AgGaSe2O8 [No. 12] by DFT (LDA) (remark: doubtful: it includes the strain energy of another functional's geometry) -> heat of formation -0.7 eV atom⁻¹